First-principles data

Crystal  Symmetry  System  Functional  Formation energy [eV]
pyrite-type PtP₂  Pa3̄, No. 205  neutral vacancy on the phosphorus sublattice, supercell size: 24 atoms, chemical potential limit: P-rich  PET-OMat-S+D3(BJ) (machine-learned potential)  3.69